Task: estimate the PBEsol result for W replacing Ge (W_Ge) in rutile GeO2 (q = +2) (remark: rough, as a distortion around the defect is nearly unstable).
Answer: harmonic tungsten–oxygen stretch constant for the 4 closest oxygen atoms 13.5 eV/Å² and W–O stretching force constant for the 5th to 6th nearest O atoms 9.8 eV/Å²